At the r2SCAN+rVV10 level, UICl2 (Cmcm) shows an onset of opposite-spin states below the top of the valence band of 1.82 eV and an energy of the other spin channel's band edge above the conduction band minimum of 0.48 eV. According to r2SCAN+U, Mg30ZnVO32 (P4/mmm) has an onset of opposite-spin states below the top of the valence band of 2.86 eV and an energy of the other spin channel's band edge above the conduction band minimum of 0.04 eV. According to r2SCAN, Ca4YbO(BO3)3 (Cm) has an onset of opposite-spin states below the top of the valence band of 0.38 eV and an energy of the other spin channel's band edge above the conduction band minimum of 3.88 eV. At the r2SCAN+rVV10 level, K2U2VSe6 (C2/m) shows an onset of opposite-spin states below the top of the valence band of 1.51 eV and an energy of the other spin channel's band edge above the conduction band minimum of 1.11 eV. At the r2SCAN+U level, Fe3O4 (P2/m) shows an onset of opposite-spin states below the top of the valence band of 0.15 eV and an energy of the other spin channel's band edge above the conduction band minimum of 0.58 eV. At the r2SCAN+rVV10 level, Cs2NaCmBr6 (Fm-3m) shows an onset of opposite-spin states below the top of the valence band of 0.18 eV and an energy of the other spin channel's band edge above the conduction band minimum of 0.96 eV. At the r2SCAN+U level, TlMgPuCl6 (P-31c) shows an onset of opposite-spin states below the top of the valence band of 1.04 eV and an energy of the other spin channel's band edge above the conduction band minimum of 1.68 eV. At the r2SCAN level, RbKF3 (Imma) shows an onset of opposite-spin states below the top of the valence band of 0.00 eV and an energy of the other spin channel's band edge above the conduction band minimum of 5.19 eV. At the r2SCAN+U level, FrPu2Cl6 (C2/m) shows an onset of opposite-spin states below the top of the valence band of 4.34 eV and an energy of the other spin channel's band edge above the conduction band minimum of 1.52 eV. According to r2SCAN+rVV10, TlEuI3 (Cmcm) has an onset of opposite-spin states below the top of the valence band of 2.51 eV and an energy of the other spin channel's band edge above the conduction band minimum of 0.28 eV. At the r2SCAN+U level, AcInPuO6 (P-31c) shows an onset of opposite-spin states below the top of the valence band of 0.66 eV and an energy of the other spin channel's band edge above the conduction band minimum of 0.76 eV. At the r2SCAN+rVV10 level, C22H22CoN8O6S2 (P-1) shows an onset of opposite-spin states below the top of the valence band of 0.18 eV and an energy of the other spin channel's band edge above the conduction band minimum of 0.11 eV. According to r2SCAN+U, Rb2NaNiF6 (I4/mmm) has an onset of opposite-spin states below the top of the valence band of 0.88 eV and an energy of the other spin channel's band edge above the conduction band minimum of 1.46 eV. At the r2SCAN+U level, CePuCl6 (P-6) shows an onset of opposite-spin states below the top of the valence band of 1.40 eV and an energy of the other spin channel's band edge above the conduction band minimum of 1.38 eV. At the r2SCAN+U+rVV10 level, AgMnF4·4H2O (P21/m) shows an onset of opposite-spin states below the top of the valence band of 0.01 eV and an energy of the other spin channel's band edge above the conduction band minimum of 2.28 eV. At the r2SCAN level, Na3CeSc2S6 (C2/m) shows an onset of opposite-spin states below the top of the valence band of 1.96 eV and an energy of the other spin channel's band edge above the conduction band minimum of 0.05 eV. According to r2SCAN+rVV10, C26H38CuN4O8 (P1) has an onset of opposite-spin states below the top of the valence band of 0.58 eV and an energy of the other spin channel's band edge above the conduction band minimum of 1.79 eV. According to r2SCAN+U, CdInNpBr6 (P-31c) has an onset of opposite-spin states below the top of the valence band of 0.26 eV and an energy of the other spin channel's band edge above the conduction band minimum of 0.16 eV. According to r2SCAN+U, BaCoPuO5 (C2/c) has an onset of opposite-spin states below the top of the valence band of 0.10 eV and an energy of the other spin channel's band edge above the conduction band minimum of 0.86 eV. At the r2SCAN level, YO2 (P-1) shows an onset of opposite-spin states below the top of the valence band of 0.15 eV and an energy of the other spin channel's band edge above the conduction band minimum of 4.21 eV. At the r2SCAN level, Sc3CrS6 (R-3) shows an onset of opposite-spin states below the top of the valence band of 0.02 eV and an energy of the other spin channel's band edge above the conduction band minimum of 0.39 eV. According to r2SCAN+rVV10, Y6CoI10 (P-1) has an onset of opposite-spin states below the top of the valence band of 0.21 eV and an energy of the other spin channel's band edge above the conduction band minimum of 0.54 eV. According to r2SCAN, CeDyS3 (Pnma) has an onset of opposite-spin states below the top of the valence band of 1.06 eV and an energy of the other spin channel's band edge above the conduction band minimum of 0.08 eV. At the r2SCAN+U level, Sr2CoO4 (P1) shows an onset of opposite-spin states below the top of the valence band of 0.52 eV and an energy of the other spin channel's band edge above the conduction band minimum of 0.04 eV. According to r2SCAN+rVV10, Cs3Eu2Cl7 (I4/mmm) has an onset of opposite-spin states below the top of the valence band of 4.60 eV and an energy of the other spin channel's band edge above the conduction band minimum of 0.06 eV. According to r2SCAN+U, NaLi2NpBr6 (R3) has an onset of opposite-spin states below the top of the valence band of 1.34 eV and an energy of the other spin channel's band edge above the conduction band minimum of 0.85 eV. According to r2SCAN+U, Na2AgPuI6 (R3) has an onset of opposite-spin states below the top of the valence band of 0.26 eV and an energy of the other spin channel's band edge above the conduction band minimum of 1.71 eV. According to r2SCAN+U, MgV4O10 (P-1) has an onset of opposite-spin states below the top of the valence band of 1.54 eV and an energy of the other spin channel's band edge above the conduction band minimum of 0.51 eV. According to r2SCAN+U+rVV10, aubertite (CuAl(SO4)2Cl·14H2O) has an onset of opposite-spin states below the top of the valence band of 0.14 eV and an energy of the other spin channel's band edge above the conduction band minimum of 2.47 eV. According to r2SCAN, Sr3Ce2PuN6 (C2/m) has an onset of opposite-spin states below the top of the valence band of 0.69 eV and an energy of the other spin channel's band edge above the conduction band minimum of 0.13 eV. At the r2SCAN+rVV10 level, C10H8CuN2O6V2 (P-1) shows an onset of opposite-spin states below the top of the valence band of 0.16 eV and an energy of the other spin channel's band edge above the conduction band minimum of 0.85 eV. At the r2SCAN+U+rVV10 level, RbSrTiBr6 (Cc) shows an onset of opposite-spin states below the top of the valence band of 1.07 eV and an energy of the other spin channel's band edge above the conduction band minimum of 0.67 eV.